Computed values

porous OSG (SiCOH) network of composition Si27C18O45H54 with three Si atoms for every two methyl groups, one NO molecule, site of lowest insertion energy in one supercell, nearest atom of the unperturbed glass 2.78 Å from its center, tightest contact O–H 2.70 Å
functional: PBE0-D3(BJ) on r²SCAN+rVV10 geometries
remark: not checked against measurements; the glass is a bond-switching model; the search can miss sites where the gas takes an electron or reacts
solution energy (relative to the free gas, negative if bound): -0.20 eV